Simulation summary

According to HSE, MAX-phase GaTi₂C (r2SCAN structure) has a product of bulk resistivity and electron mean free path for current along a, with constant mean free path of 12.6 ×10⁻¹⁶ Ω m², a product of bulk resistivity and electron mean free path for current along c, with constant mean free path of 48.3 ×10⁻¹⁶ Ω m² and a ρ×λ figure of merit (constant mean free path, from the isotropic average of the conductivity tensor) of 16.7 ×10⁻¹⁶ Ω m². At the transition-state theory on rev-vdW-DF2//r2SCAN+rVV10 (no better than guessing on published processes) level, the initial uptake of tricarbonyl(cycloheptatriene)molybdenum with no inhibitor on bare Mo(110) versus β-Si3N4(0001) with 6.0 OH and 6.0 NH per nm² (precursor at 10 Pa) (remark: this method missed its lab check on sticking probabilities; first steps on ideal surfaces, not a film's selectivity; the limits are for a further step that takes 1 s or no time; the slab has a lower form; this approach missed its lab check on selectivity; uptake on Mo(110) may be too high; uptake on hydroxylated Si3N4 may be too high) shows a lower limit of log10(uptake rate on Mo(110) / uptake rate on hydroxylated Si₃N₄) at 150 °C of 14.0, a lower limit of log10(uptake rate on Mo(110) / uptake rate on hydroxylated Si₃N₄) at 250 °C of 12.6, a lower limit of log10(uptake rate on Mo(110) / uptake rate on hydroxylated Si₃N₄) at 350 °C of 11.6, a log₁₀ of uptake rate on Mo(110) over hydroxylated Si₃N₄ (upper limit, 150 °C) of 15.4, a log₁₀ of uptake rate on Mo(110) over hydroxylated Si₃N₄ (upper limit, 250 °C) of 14.8 and a log₁₀ of uptake rate on Mo(110) over hydroxylated Si₃N₄ (upper limit, 350 °C) of 13.3. At the HSE level, one added water molecule (whole or as two hydroxyls) in amorphous Ga-Zn oxide (Ga:Zn = 1:1) (at a site beside a void where it rests at charge 0 as two hydroxyls, with O bonded to Zn at 1.93 Å, Zn at 2.00 Å, Zn at 2.10 Å, and O bonded to Zn at 1.90 Å, Fermi level at the conduction band minimum, against water vapour) (remark: a learned potential made the glass; not checked against measurements, and a related check on crystals missed; without dispersion; one site in one model) shows a defect formation energy, q = 0 of -0.47 eV. At the ωB97M-V//ωB97X-D3(BJ) level, dissociative ionization of gaseous Rh(O)H into RhO + H⁺ + 2 e⁻ by electron impact (remark: not checked against measurements) shows a 0 K thermochemical threshold energy of 15.90 eV.